DFT results

With harmonic transition-state theory on RPBE//rev-vdW-DF2, we obtain for MoF$_6$(a) → MoF$_5$(a) + F(a) on the Mo(110) surface with a preadsorbed fluorine density of 10.7 atoms/nm² (A = 1.12 nm²) (remark: the layer rearranges into a higher form than its reference, and a lower one may exist; the layer has a lower arrangement that the search missed; DFT didn't follow the whole path; may be too fast, as any rise to the separated fragments isn't counted) a log10 of the forward rate constant in s⁻¹ (200 °C) of 7.1, a log10 of the forward rate constant in s⁻¹ (300 °C) of 8.0 and a log10 of the forward rate constant in s⁻¹ (400 °C) of 8.6. With harmonic transition-state theory on optB88-vdW//rev-vdW-DF2, we obtain for the dissociation of adsorbed CH$_3$C(CH$_2$)CH$_3$ into adsorbed CH$_3$C(CH)CH$_3$ and H on Ru(10$\bar{1}$1) (remark: the same calculation in rev-vdW-DF2 missed its lab check on barriers) a log10 of the forward rate constant in s⁻¹ (200 °C) of 10.3, a log10 of the forward rate constant in s⁻¹ (300 °C) of 10.8, a log10 of the forward rate constant in s⁻¹ (400 °C) of 11.2, a log10 of the backward rate constant in s⁻¹ (300 °C, per site at unit coverages) of 6.9 and a log10 of the reaction probability per collision from the gas (300 °C) of 0.0.